DFT results

Crystal & Case & Method & Remark & Result \\
\hline
Si substituting for Al at the 180° domain wall on (11-20) in wurtzite AlN & armchair domain wall, defect charge +1, wall area per defect 107 Å², moving as a flat plane & LDA on r2SCAN+rVV10 geometries & not checked against measurements; uncorrected for its images' field, which can attract the wall & E_b (wall step through the defect, easier direction) 2.495 eV; energy barrier for the domain wall to step through the defect in the harder direction 2.495 eV; overall DW propagation barrier across the defect site (easier direction) 2.510 eV; highest overall energy barrier for domain-wall motion past the defect in the harder direction 2.510 eV \\
the gas-phase reaction CoEt(CO)4 → Co(CO)4 + Et & - & a collision-limit estimate on ωB97M(2)//PBE0-D3(BJ) & not checked against measurements; far from the other functionals & upper limit of log10 k∞ (k∞ in s⁻¹) at 200 °C -4.9; upper limit of log10 k∞ (k∞ in s⁻¹) at 300 °C -0.5; upper limit of log10 k∞ (k∞ in s⁻¹) at 400 °C 2.5 \\